When SnGe₉ (Cm, #8) is calculated with DFT (LDA), the DOS near EF (about ±0.4 eV) is 0.057 states/eV per atom.

We ran GW (G0W0 from r2SCAN) on CuI2Cl (P21/m) and found that its calculated VBM–CBM gap is 1.28 eV.

When substitutional gold on the iron site in α-bismuth ferrite (1 in every 8 substituted) is calculated with DFT-r2SCAN, the a-axis length is 5.616 Å, the cell parameter along the c axis is 13.96 Å, the average distance from the impurity site to the 6 nearest atoms is 2.174 Å and the change in average atomic volume is 2.048 %.

We ran WC on substitutional mercury on the aluminum site (site 6 of 6) in CoCu₃Al₆ (P3m1, #156) (1 in every 18 substituted) and found that its DOS near EF (about ±0.4 eV) is 0.214 states/eV per atom.

When a neutral Zn vacancy (site 2 of 3) in Pd4AuZn5 (P4/mmm) (40-atom cell) is calculated with r2SCAN+rVV10, the DOS near EF (about ±0.4 eV) is 0.247 states/eV per atom.

When the (110) surface plane of RuCo₂Al₃ (P4/mmm, #123) (t_film = 8.2 Å) is calculated with DFT-r2SCAN (remark: doubtful: the cells may be in different spin or electronic states, so their differences needn't come from the stated change), the workfunction is 4.80 eV.

We ran DFT-PBEsol on Cd substituting for Ag (next to 5 Ag and 5 Sc) in Sc2AuAg3 (P4mm) (1 in 12) and found that its DOS near EF (about ±0.4 eV) is 0.379 states/eV per atom.

When a freestanding sheet of VTeI (P2₁/m, #11) (1L) is calculated with r2SCAN+D3(BJ), the ΔHf is -0.66 eV per atom.

When a neutral palladium vacancy in Sc₄PdNi₂Cu (R3̄m, #166) (32-site supercell) is calculated with DFT (LDA), the DOS near EF (about ±0.4 eV) is 0.785 states/eV per atom.

When substitutional gallium on the zinc site (site 4 of 5) in MgHg₂Zn₅S₈ (P3m1, #156) (1 in every 15 substituted) is calculated with r2SCAN+rVV10, the ΔE_sub is 1.38 eV.

When a neutral antimony vacancy (site 3 of 3) in Al₄AsSb₃ (I4̄2m, #121) (32-site supercell) is calculated with DFT-r2SCAN, the calculated occupied-unoccupied gap is 0.000 eV.

We ran DFT (LDA) on a (111) slab of Cs₂MnBr₆ (thickness: approx. 12 Å, indexing: ordered cell, substitution: Tl for outermost Cs) and found that its maximum spin magnetic moment on a single atom is 2.814 Bohr magnetons.

We ran DFT (LDA) on substitutional gallium on the aluminum site (site 1 of 2) in InAl₃P₄ (P4̄m2, #115) (1 in every 12 substituted) (remark: doubtful: it includes the strain energy of another functional's geometry) and found that its ΔE_sub is 0.46 eV.

We ran DFT-r2SCAN on substitutional cadmium on the aluminum site (site 1 of 3) in FeAl₆ (Cmcm, #63) (1 in every 24 substituted) and found that its a-axis length is 7.412 Å, its unit-cell parameter b is 6.367 Å, its cell parameter along the c axis is 8.842 Å, its average distance from the impurity site to the 11 nearest atoms is 2.790 Å and its change in average atomic volume is 1.617 %.

When Au5Sn4 (I4/m) is calculated with PET-OMat-S (machine-learned potential), the ΔHf is -0.10 eV per atom.

We ran r2SCAN+SOC on the (100) surface plane of Au₄AgSn (C2/m, #12) (t_film = 9.6 Å) (remark: doubtful) and found that its DOS near EF (about ±0.2 eV) is 0.299 states/eV per atom.

When neutral gallium on the scandium site (site 2 of 4) in Sc₇GaN₈ (C2/m, #12) (vs. pure elements, 32 atoms/cell) is calculated with r2SCAN+rVV10 (remark: doubtful: it includes the strain energy of another functional's geometry), the formation enthalpy is 4.34 eV.

When a neutral yttrium vacancy (next to 12 Ir, 1 Y and 3 Zr) in Y₃ZrIr₈ (Cm, #8) (vs. pure elements, 36 atoms/cell) is calculated with DFT-HSE06 (remark: doubtful: it includes the strain energy of another functional's geometry), the formation enthalpy is 3.61 eV.

When substitutional selenium on the tellurium site (site 2 of 5) in Pt₄S₃Te₅ (P3m1, #156) (1 in every 20 substituted) is calculated with r2SCAN+D3(BJ), the a-axis length is 3.868 Å, the cell parameter along the c axis is 20.44 Å, the average distance from the impurity site to the 3 nearest atoms is 2.516 Å and the change in average atomic volume is -0.752 %.

When PtNi2Te3SeS2 (P1) is calculated with r2SCAN+rVV10, the calculated VBM–CBM gap is 0.00 eV.

We ran DFT-r2SCAN on a neutral nitrogen vacancy (site 6 of 6) in HfZr₄TiN₆ (P3m1, #156) (vs. pure elements, 36 atoms/cell) (remark: doubtful) and found that its formation enthalpy is 3.60 eV.

When a neutral aluminum vacancy (site 2 of 2) in Al₂SnWO₈ (Cm, #8) (36-site supercell) is calculated with DFT-PBEsol (remark: doubtful), the calculated largest gap near EF is 2.279 eV.

We ran DFT-r2SCAN on substitutional silver on the aluminum site in purple plague (AuAl₂) (Fm3̄m, #225) (1 in every 32 substituted) (remark: doubtful) and found that its ΔE_sub is 1.16 eV.

We ran DFT-r2SCAN on a neutral fluorine vacancy (5-fold site) in Rb₂GeF₆ (rubidium hexafluorogermanate) (P6₃mc, #186) (36-site supercell) and found that its mean radial shift ⟨Δr⟩ of the defect's first neighbours (negative if inward) is -0.168 Å and its maximum host-atom displacement is 0.240 Å.